DFT results

Crystal & Symmetry & Case & Method & CBM depth below vacuum [eV] \\
\hline
VCu$_3$Te$_3$Se & R3m, No. 160 & (0001) slab, top layer V, then 3 Te, from the bulk band edges & r2SCAN & 3.61 \\
CuGdO$_2$ & R$\bar{3}$m, No. 166 & (01$\bar{1}$5) slab, top layer half a layer of Cu, then GdO$_2$, from the bulk band edges & r2SCAN & 1.55 \\
BiMgBaF & P4/nmm, No. 129 & (100) slab, top layer BiMgBaF, then BiMgBaF, from the bulk band edges & r2SCAN+rVV10 & 2.28 \\
farringtonite-type Co$_3$P$_2$O$_8$ & - & (001) slab, top layer half a layer of Co, then O, from the bulk band edges & r2SCAN+U & 3.31 \\